First-principles data

DFT (PBEsol) gives H_i× in tetragonal VMo2 (space group I4/mmm) (supercell of 27 atoms, under molybdenum-rich conditions) a formation energy of 0.04 eV.
PET-MAD-S 1.6 (machine-learned potential) gives Sn_Ge× (site 3 of 3) in rhombohedral SnGe3 (space group R-3m) (supercell of 32 atoms, under germanium-rich conditions) a formation energy of 0.24 eV.
DFT (PBEsol) gives V_Ca× (site 2 of 2) in monoclinic SrCa4S5 (space group C2/m) (30-atom simulation cell, with respect to the elemental phases) (remark: doubtful) a formation energy of 7.53 eV.
DFT (PBEsol) predicts that V_Si× (site 4 of 5) in monoclinic Pt7PdGe3Si5 (space group Pm) (32-atom simulation cell, with respect to the elemental phases) has a formation energy of 1.39 eV.
DFT (PBEsol) predicts that As_i× in orthorhombic Sc3CAs (space group Cmcm) (30-atom simulation cell, with respect to the elemental phases) has a formation energy of 1.32 eV.
DFT-LDA gives a neutral Sr vacancy in LiSr2AgO4 (space group P4/mmm) (32-atom cell, from the pure elements) (remark: doubtful: it includes the strain energy of another functional's geometry) a formation energy of 8.95 eV.
r2SCAN+rVV10 predicts that V_Ni× (6-fold site) in cubic NbNi5 (space group F-43m) (supercell of 24 atoms, under niobium-rich conditions) has a formation energy of 1.37 eV.
r2SCAN+D3(BJ) predicts that V_Ga× (site 3 of 3) in triclinic In4Ga3As7 (space group P1) (28-atom simulation cell, with respect to the elemental phases) (remark: doubtful: it includes the strain energy of another functional's geometry) has a formation energy of 3.80 eV.
DFT (PBEsol) predicts that V_O× (next to 2 Ca and 3 In) in orthorhombic calcium indate (space group Cmcm) (28-atom simulation cell, with respect to the elemental phases) has a formation energy of 4.34 eV.
DFT (PBEsol) predicts that Sc_Pd× (10-fold site) in tetragonal ScPd5Sb (space group P4/mmm) (28-atom simulation cell, with respect to the elemental phases) has a formation energy of 0.40 eV.
HSE06 hybrid DFT predicts that Va_Cu× (site 1 of 2) in orthorhombic Cu3VS2Te2 (space group Cmm2) (32-atom simulation cell, with respect to the elemental phases) (remark: doubtful: it includes the strain energy of another functional's geometry) has a formation energy of 1.44 eV.
PET-MAD-S 1.6 (machine-learned potential) gives V_Te× in monoclinic Pb3Se2Te (space group P2/m) (24-atom simulation cell, with respect to the elemental phases) a formation energy of 2.21 eV.
HSE06 hybrid DFT predicts that Nb_i× in orthorhombic indium niobate (space group Pnc2) (24-atom simulation cell, with respect to the elemental phases) has a formation energy of 2.78 eV.
PET-OMAD-S (machine-learned potential) predicts that In_Hf× (site 2 of 2) in monoclinic Hf2InTe4 (space group P2/m) (28-atom simulation cell, with respect to the elemental phases) has a formation energy of 1.81 eV.
AM05 predicts that Pd_Au× in tetragonal Mg2PdAu4Zn (space group P4/mmm) (32-atom simulation cell, with respect to the elemental phases) (remark: doubtful: it includes the strain energy of another functional's geometry) has a formation energy of -0.20 eV.
r2SCAN+rVV10 gives a neutral N interstitial in Nb2VCN2 (space group P3m1) (48-atom cell, from the pure elements) (remark: doubtful: it includes the strain energy of another functional's geometry) a formation energy of 3.05 eV.